First-principles data

[MACE-MPA-0 (machine-learned potential)] W2Co3Al3 (P4mm, No. 99) (remark: without LO-TO splitting): highest Γ-point phonon frequency = 338 cm-1
[r2SCAN+D3(BJ)] C20H20AsF6O4S12 (P-1, No. 2), at 1 GPa (remark: without LO-TO splitting): highest Γ-point phonon frequency = 3172 cm-1
[vdW-DF2] BiSbTe (Pnma) (remark: without LO-TO splitting): highest Γ-point phonon frequency = 157 cm-1
[rVV10] VSn3SSe7 (P3m1, No. 156) (remark: without LO-TO splitting): highest Γ-point phonon frequency = 292 cm-1
[r2SCAN] AlYCu2 (Fm-3m, No. 225) (remark: without LO-TO splitting): highest Γ-point phonon frequency = 244 cm-1
[PET-OMat-S (machine-learned potential)] Hg2Zn5S5Se2 (R3m, No. 160) (remark: without LO-TO splitting): highest Γ-point phonon frequency = 316 cm-1
[N12] BaHSeBr (P6_3mc, No. 186) (remark: without LO-TO splitting): highest Γ-point phonon frequency = 2361 cm-1
[r2SCAN+D3(BJ)] C3S8 (P-1, No. 2) (remark: without LO-TO splitting): highest Γ-point phonon frequency = 1440 cm-1
[MACE-MPA-0+D3(BJ) (machine-learned potential)] C5H12N2S (P21/c), at 2 GPa (remark: without LO-TO splitting): highest Γ-point phonon frequency = 3192 cm-1
[PBEsol] ScNiCuAl (P-3m1, No. 164) (remark: without LO-TO splitting): highest Γ-point phonon frequency = 340 cm-1
[PBEsol] lithium orthoantimonate (Li3SbO4) (I4/mmm, No. 139) (remark: without LO-TO splitting): highest Γ-point phonon frequency = 690 cm-1
[PET-OMat-S (machine-learned potential)] CsNaTlBi (R3m) (remark: without LO-TO splitting): highest Γ-point phonon frequency = 175 cm-1
[MACE-MPA-0 (machine-learned potential)] YBa2Ag3O6 (P4/mmm, No. 123) (remark: without LO-TO splitting): highest Γ-point phonon frequency = 635 cm-1
[MACE-MPA-0 (machine-learned potential)] Fe4CoAl5 (P4/mmm) (remark: without LO-TO splitting): highest Γ-point phonon frequency = 327 cm-1
[HSEsol] Sc4PtNi2Sn (R-3m) (remark: without LO-TO splitting): highest Γ-point phonon frequency = 262 cm-1
[PBEsol] Sc5NiAg4 (P4/mmm, No. 123) (remark: without LO-TO splitting): highest Γ-point phonon frequency = 244 cm-1
[PET-OMat-S (machine-learned potential)] PbCdSnSe3 (Imm2, No. 44) (remark: without LO-TO splitting): highest Γ-point phonon frequency = 138 cm-1
[PBEsol] NaInAs (C2/m, No. 12) (remark: without LO-TO splitting): highest Γ-point phonon frequency = 207 cm-1
[HISS] V3In (P4/mmm) (remark: without LO-TO splitting): highest Γ-point phonon frequency = 302 cm-1
[PET-OMat-S (machine-learned potential)] YRu4Si6 (I-42m, No. 121) (remark: without LO-TO splitting): highest Γ-point phonon frequency = 447 cm-1
[MACE-MPA-0 (machine-learned potential)] MgRuAgIn (P-42m, No. 111) (remark: without LO-TO splitting): highest Γ-point phonon frequency = 240 cm-1
[PET-OMat-S (machine-learned potential)] MgCeRu2P2 (P-3m1, No. 164) (remark: without LO-TO splitting): highest Γ-point phonon frequency = 385 cm-1
[PET-OMat-S (machine-learned potential)] ordered LiMg0.5Zn0.5N (R3m, No. 160) (remark: without LO-TO splitting): highest Γ-point phonon frequency = 535 cm-1
[MACE-MPA-0 (machine-learned potential)] LiNi5 (P-62m) (remark: without LO-TO splitting): highest Γ-point phonon frequency = 439 cm-1